First-principles data

1. SrGe4O9 (C2): DFT (PBEsol) (remark: without LO-TO splitting) top optical phonon 860 cm-1